formula & symmetry & theory & bulk modulus K [GPa] \\
\hline
NaSi2O4(OH) & C2/m & r2SCAN meta-GGA & 31 \\